Computed values

Crystal; Case; Method; Remark; Core-level N 1s binding energy (from the vacuum level of the adsorbate-free surface, calibrated to one measured line) [eV]; Core-level N 1s binding-energy shift (relative to the substrate's own line) [eV]
amorphous Si3N4 bearing 4.3 NH2 groups and 4.3 NH groups per square nanometer; "surface N atom (bonded to 3 Si, and to O of the adsorbate; 1.5 Å below the adsorbate-free surface's top heavy atom) beside intact adsorbed O3, coverage 0.86 per nm²"; HSE06 ΔSCF on r2SCAN+rVV10 geometries; "its lab check passed, but had no case like this; one small patch, and a learned potential made the glass; the surface is metastable, as it has a lower form; at best metastable, as a reacted form is lower"; 404.15; 3.08